First-principles data

- Cs3RbCu2P2 (Pm), -1.2% biaxial strain in the (100) plane: r2SCAN (remark: doubtful) ε(0) 12.3
- Sr2BiSbO6 (R-3): PBEsol incompressibility 125 GPa
- NbW3CN3 (P-6m2): PBEsol mean density of states in a window of roughly ±0.2 eV centred on E_F 0.345 states/eV per atom, G_VRH 241.4 GPa, Young's modulus E in the Hill approximation 601.0 GPa, second-order elastic constant C11 718.4 GPa, second-order elastic constant C12 197.5 GPa, second-order elastic constant C13 211.0 GPa
- HfWGaC (P-3m1): optB88-vdW mean density of states in a window of roughly ±0.2 eV centred on E_F 0.358 states/eV per atom
- CaP2 (P2_1/m): LDA atomic volume 19.1 Å3/atom
- Y3Zr (Pmm2): optB88-vdW ΔH_f 0.07 eV atom⁻¹
- HgZn3S2Se2 (Pm), +2% uniaxial strain along [100]: HSE06 unit-cell edge length a 6.708 Å, b 3.985 Å, lattice constant c 6.939 Å, density ρ 5.540 g/cm^3, average nearest-neighbour interatomic distance 2.413 Å, minimum distance from Zn to its nearest neighbors 2.345 Å
- BeCd2ZnTe4 (R3m), +1% biaxial strain in the (0001) plane: HSE06 (remark: without LO-TO splitting) highest optical phonon frequency at Γ 470 1/cm
- Ba3Sc2O6 (I4/mmm): HSE06+BSE binding energy E_b of the lowest-energy direct exciton 0.642 eV, BSE refractive index at 589 nm 2.040
- CaMg2AsSb (P3m1): GW (G0W0@HSE06) computed VBM–CBM gap 2.03 eV
- RbYS2 (P-3m1): SOGGA ΔH_f -1.82 eV atom⁻¹
- WTiSiN (Pmm2): AM05 mean density of states in a window of roughly ±0.2 eV centred on E_F 0.345 states/eV per atom, average band velocity magnitude at E_F 4.208 10⁵ m/s